Simulation summary

According to transition-state theory on r2SCAN+rVV10, the reaction O-H* + Y(MeCp)3 → O-Y(MeCp)2* + MeCpH (Y(MeCp)3 = tris(methylcyclopentadienyl)yttrium) at a full inhibitor layer of butanethiol (bound by BuSH + OH* → C4H9S* + H2O; 3.3 per nm²) on a-HfO2 (6.7 OH/nm²) (cell footprint 1.19 nm², gas pressure set to 10 Pa) (remark: not checked against measurements; a spectator ligand has slipped on or left its metal; a surface atom is drawn up, over an unknown barrier; an unconfirmed saddle; crowded by its periodic images; one patch of a glass that a learned potential made; with estimated vibrations) has a log10 of the prefactor of the reaction from the adsorbed state in s⁻¹ (250 °C) of 11.1 and a log10 of the rate constant of the reaction from the adsorbed state in s⁻¹ (250 °C) of -8.8. According to transition-state theory on r2SCAN+rVV10, the reaction Hf(NEtMe)4 → Hf(NEtMe)3* + NEtMe* (Hf(NEtMe)4 = tetrakis(ethylmethylamido)hafnium) at a full inhibitor layer of aniline (bound by aniline → C6H6N* + ½ H2; 2.7 per nm²) on bare W(110) slab (cell footprint 1.48 nm², gas pressure set to 10 Pa) (remark: not checked against measurements; from a constrained structure, not a true saddle; the inhibitors move aside, over an unknown barrier; with estimated vibrations) has a log10 of the prefactor of the reaction from the adsorbed state in s⁻¹ (250 °C) of 9.6 and a log10 of the rate constant of the reaction from the adsorbed state in s⁻¹ (250 °C) of -24.7. At the transition-state theory on r2SCAN+rVV10 level, the reaction AlHMe2 → AlHMe* + Me* (AlHMe2 = hydridodimethylaluminium) at a full inhibitor layer of butanethiol (bound by BuSH → C4H9S* + ½ H2; 6.1 per nm²) on bare Cu(111) (1.48 nm² cell, gas at 10 Pa) (remark: not checked against measurements; from a constrained structure, not a true saddle; the inhibitors move aside, over an unknown barrier; the top may be a constrained point on the way into the layer; with estimated vibrations) shows a log10 of the prefactor of the reaction from the adsorbed state in s⁻¹ (250 °C) of 12.1 and a log10 of the rate constant of the reaction from the adsorbed state in s⁻¹ (250 °C) of -6.1. At the transition-state theory on r2SCAN+rVV10 level, the reaction [C6H5S]* + Ru(tmm)(CO)3 → [C6H5S]Ru(tmm)(CO)2* + CO (Ru(tmm)(CO)3 = tricarbonyl(trimethylenemethane)ruthenium) at a full inhibitor layer of benzenethiol (bound by PhSH → C6H5S* + ½ H2; 1.9 per nm²) on bare Ru(0001) (1.57 nm² cell, gas at 10 Pa) (remark: not checked against measurements; from a constrained structure, not a true saddle; with estimated vibrations) shows a log10 of the prefactor of the reaction from the adsorbed state in s⁻¹ (250 °C) of 12.5 and a log10 of the rate constant of the reaction from the adsorbed state in s⁻¹ (250 °C) of 2.4.